Computed values

Task: estimate the optB88-vdW result for an As-for-S substitution (As_S) in hafnium(IV) sulfide (HfS2) (I41/amd, no. 141) (1 of 16 replaced) (remark: doubtful).
Answer: M_tot per cell 0.326 μB and maximum local spin moment 0.083 μB

Q: What does DFT-r2SCAN give for a Lu-for-Ba substitution (Lu_Ba) in B8 baria (dopant: Lu, 6.25%) (remark: doubtful)?
A: The M_tot per cell is 0.338 μB and the maximum local spin moment is 0.008 μB.